{"compound": "bare tungsten(110)", "system": "reaction HfCp(NMe2)3 → Hf(C5H5)(NMe2)2* + NMe2* (HfCp(NMe2)3 = (cyclopentadienyl)tris(dimethylamido)hafnium) at a full inhibitor layer of ethanol (bound by EtOH → C2H5O* + ½ H2; 6.7 per nm²), less one molecule per cell,, 1.48 nm² cell", "method": "optB88-vdW//r2SCAN+rVV10", "remark": "not checked against measurements; a product has no bond to the surface, and might desorb; the reference layer relaxed to a lower form", "reaction energy (from the separated reactants to the adsorbed products) [eV]": 1.27}
{"compound": "CH4 on Si(110) whose top Si atoms each carry one H", "system": "coverage 0.80 per nm², intact", "method": "rev-vdW-DF2//r2SCAN+rVV10", "remark": "not checked against measurements", "adsorption energy (negative if bound) [eV]": -0.10}
{"compound": "clean β-Si3N4(0001) slab", "system": "band of the torsion of CH3 bonded to C (mixed with the torsion of CH3 bonded to N; one mode per cell) at the reacting site after the step Hf(NEtMe)4 → Hf(NEtMe)3* + NEtMe*, 1.5 nm² cell", "method": "r2SCAN+rVV10", "remark": "the product may have lower forms; less sure, as it couples to atoms that were held", "share of the named motion in the band [%]": 35}
{"compound": "third transition state of the Si-Ge bond rupture mechanism in the wet etching of SiGe by aqueous HF2⁻ (cluster model SiH(GeH3)2-GeH3)", "system": "3 further explicit waters, etchant at 1 mol/L, associative path; at this point: Si-F forms and H transfer", "method": "B3LYP-D4/C-PCM", "Si-Ge distance (bond to the leaving group) [Å]": 4.349, "magnitude of the imaginary frequency [cm-1]": 111, "Si-F distance (forming bond) [Å]": 2.365, "angle between the forming bond and the bond to the leaving group [degrees]": 93}
{"compound": "FE KNbO3 (tetragonal, P4mm, (001) orientation) between the Ir-terminated faces of two IrAl(001) electrodes shorted together", "system": "17 cation planes thick, ending in NbO2, CsCl-type IrAl strained to fit the film, abrupt single-domain model", "method": "r2SCAN+rVV10", "remark": "this method missed its lab check; the electrode is strained by up to 6.1%; sensitive to the k-mesh; carriers spilled into the film in r2SCAN+rVV10, so barriers and fields reflect a pinned band edge, not the interface; includes any change in the interface's bonding", "change in the electron barrier on polarization switching (pointing away from the electrode minus toward it) [eV]": 0.65, "change in the electron barrier on polarization switching (pointing away from the electrode minus toward it, scaled to a thick film) [eV]": 0.87, "effective screening length [Å]": 0.102}
{"compound": "gaseous CrOBr2", "system": "name: dibromooxochromium", "method": "PBE0-D3(BJ)//ωB97X-D3(BJ)", "remark": "not checked against measurements", "vertical ionization energy [eV]": 10.13, "adiabatic ionization energy [eV]": 10.13, "vertical electron affinity [eV]": 2.59, "adiabatic electron affinity [eV]": 3.01, "anion vertical detachment energy [eV]": 3.36}
{"compound": "HfCuSiAs", "space_group": "P4/nmm", "system": "r2SCAN structure", "method": "r2SCAN + Boltzmann transport with a constant mean free path", "remark": "this method missed its lab check; the bands' parts of the mean Hall coefficient nearly cancel, so unequal scattering could change even its sign; so anisotropic that a polycrystal's value can lie far from the mean", "apparent carrier density from the size of the mean Hall coefficient at 295 K [×10²² cm⁻³]": 0.990, "Hall mobility at 295 K per nm of mean free path [cm²/(V s)]": 2.13}
{"compound": "adsorption system of H2O on hydroxylated In2O3(111) (bixbyite), 3.4 bridging OH nm^-2", "system": "coverage 0.56 per nm², intact", "method": "r2SCAN+rVV10", "remark": "not checked against measurements", "adsorption energy (negative if bound) [eV]": -1.15}
{"compound": "reaction N2H4* + F* → NH2NH* + HF* on Ir(111) precovered with 11.6 F per nm²", "system": "1.03 nm² cell", "method": "harmonic transition-state theory on optB88-vdW//rev-vdW-DF2", "remark": "the same calculation in rev-vdW-DF2 missed its lab check on clean surfaces' barriers; a lower minimum lies just before the saddle; may be too fast, as any rise to the separated fragments isn't counted", "log10 of the forward rate constant in s⁻¹ (200 °C, per site at unit coverages)": 6.8, "log10 of the forward rate constant in s⁻¹ (300 °C, per site at unit coverages)": 8.0, "log10 of the forward rate constant in s⁻¹ (400 °C, per site at unit coverages)": 8.8}
{"compound": "TaC", "space_group": "Fm-3m, #225", "system": "randomly placed Ru atoms on Ta sites, 2.9 per 100 lattice sites, or 6% of the Ta sites", "method": "GGA-PBEsol", "root-mean-square displacement of the atoms from their lattice sites [Å]": 0.04, "largest principal strain against the perfect crystal at equal volume (in any cell, uncertain by up to 2 points) [%]": 0.2}
{"compound": "interstitial H inside the layer in free-standing monolayer 2H-MoTe2", "method": "dielectric-dependent range-separated hybrid r2SCAN", "most stable charge with Fermi level in mid gap [e]": 1, "highest stable charge [e]": 1, "lowest stable charge [e]": -1}
{"compound": "upward diffusion of subsurface oxygen at the Al/Ir-terminated (110) facet of IrAl", "system": "2.0 O atoms/nm², from its most stable site 2.15 to 4.3 Å deep to that up to 2.15 Å deep", "method": "r2SCAN+rVV10 on rescaled rev-vdW-DF2 geometries", "remark": "not checked against measurements; a whole plane shifted sideways, so it may depend on the slab's size", "overall barrier (without zero-point energy) [eV]": 0.71}